{"formula": "Al36Ga12N48 doped with tin and strained to +1.5%", "xc": "Our DFT code (r2SCAN, Freysoldt)", "depth of the (+/−) level [eV]": 0.146, "defect correlation energy U [eV]": -0.0856, "optical ionisation energy [eV]": 1.27}
{"formula": "Se in Al44Ga4N48", "xc": "VASP (PBEsol, Makov-Payne)", "depth of the (+/−) level [eV]": -0.101, "optical ionisation energy [eV]": 0.812}
{"formula": "Al12Ga36N48 doped with oxygen and strained to +1.5%", "xc": "VASP (PBEsol, Makov-Payne)", "depth of the (+/−) level [eV]": -0.790, "optical ionisation energy [eV]": 0.442}
{"formula": "Sn-doped Al28Ga20N48", "xc": "Our DFT code (r2SCAN, Freysoldt)", "depth of the (+/−) level [eV]": -0.0231, "optical ionisation energy [eV]": 1.24}
{"formula": "Al30Ga16B2N48 doped with tin and strained to +1%", "xc": "HSE (32% exact exchange) with Kumagai-Oba charge correction", "depth of the (+/−) level [eV]": 0.207, "defect correlation energy U [eV]": -0.0274}
{"formula": "Ge in Al32Ga16N48 at +1.3% strain", "xc": "VASP (PBEsol, Makov-Payne)", "depth of the (+/−) level [eV]": -0.331, "defect correlation energy U [eV]": 0.758, "optical ionisation energy [eV]": 1.26}
{"formula": "Al48N48 doped with selenium and strained to +1.3%", "xc": "HSE (32% exact exchange) with Kumagai-Oba charge correction", "depth of the (+/−) level [eV]": 0.328, "optical ionisation energy [eV]": 1.23}
{"formula": "Al32Ga14B2N48 doped with selenium and strained to −2%", "xc": "VASP (PBEsol, Makov-Payne)", "depth of the (+/−) level [eV]": -0.108, "defect correlation energy U [eV]": 0.322, "optical ionisation energy [eV]": 0.665}
{"formula": "Se in Al39Ga9N48 at −2% strain", "xc": "VASP (PBEsol, Makov-Payne)", "depth of the (+/−) level [eV]": -0.187, "defect correlation energy U [eV]": 0.479, "optical ionisation energy [eV]": 0.630}